Computed values

[r2SCAN+rVV10] clean (110) facet of W, reaction [C4H9S]* + HfCl4 → Cl* + [C4H9S]HfCl3* at a full inhibitor layer of butanethiol (bound by BuSH → C4H9S* + ½ H2; 6.1 per nm²), less one molecule per cell,, surface cell area 1.48 nm² (remark: not checked against measurements; the reference layer relaxed to a lower form; the top may be a constrained point on the way into the layer): apparent activation energy relative to the separated reactants = 0.21 eV
[transition-state theory on rev-vdW-DF2//r2SCAN+rVV10] amorphous HfO2 with 6.7 OH per nm², reaction MoO2Cl2 → MoO2Cl* + Cl* at a full inhibitor layer of bis(dimethylamino)dimethylsilane (bound by SiMe2(NMe2)2 + H* → SiC4H12N* + C2H7N; 1.7 per nm²), less one molecule per cell,, 1.19 nm² cell, gas at 10 Pa (remark: not checked against measurements; from a constrained structure, not a true saddle; in the adsorbed product the ligand only bridges to the surface; no saddle was found; one patch of a glass that a learned potential made; the product can fall back, so it assumes a further step that takes 1 s; with estimated vibrations): lg(r_net / s⁻¹) per site, competing pathways excluded, T = 250 °C = -2.8, lg(r_net / s⁻¹) per site, competing pathways excluded, T = 400 °C = -5.2, lg(r_net / s⁻¹) per site, competing pathways excluded, T = 550 °C = -6.8
[optB88-vdW//r2SCAN+rVV10] clean TiN (100) facet, tricarbonyl(trimethylenemethane)ruthenium adsorbed on a full inhibitor layer of (dimethylamino)dimethyl(octyl)silane (bound by SiMe2(nOct)(NMe2) → SiC12H28N* + ½ H2; 1.1 per nm²), less one molecule per cell,, surface cell area 1.78 nm² (remark: not checked against measurements; its electronic state is in doubt): energy change on adsorption of the intact molecule (negative if bound) = -1.52 eV
[r2SCAN+rVV10] α-cristobalite SiO2(101) with a surface OCH3 density of 4.9 nm⁻², reaction OMe* + RuO4 → RuO4(OMe)* (bound by one of its O in the place of that OMe), surface cell area 1.63 nm²: Bader charge of the reacting Si atom at the transition state = 3.35 e, Bader charge of the reacting Ru atom at the transition state = 2.44 e
[transition-state theory on r2SCAN+rVV10] bare Cu(111), reaction HfCl4 → HfCl3* + Cl* at a full inhibitor layer of benzoic acid (bound by PhCOOH → C7H5O2* + ½ H2; 5.4 per nm²), 1.48 nm² cell, gas at 10 Pa (remark: not checked against measurements; an inhibitor lifts off the surface, over an unknown barrier; from a constrained structure, not a true saddle; includes a rearrangement of the surface; the inhibitors move aside, over an unknown barrier; the top may be a constrained point on the way into the layer; with estimated vibrations): log10 of the pre-exponential factor for the reaction from the adsorbed state in s⁻¹ at 250 °C = 14.0, lg(k/s⁻¹) for the reaction starting from the adsorbed state, 250 °C = -10.2
[r2SCAN+rVV10] clean (0001) facet of Ru, reaction HfCl4 → HfCl3* + Cl* at a full inhibitor layer of p-toluidine (bound by toluidine → C7H8N* + ½ H2; 1.9 per nm²), less one molecule per cell,, surface cell area 1.57 nm²: reacting Hf-Cl distance at the transition state = 3.06 angstrom, reacting Hf-Ru distance at the transition state = 2.61 angstrom, reacting Cl-Ru distance at the transition state = 4.52 angstrom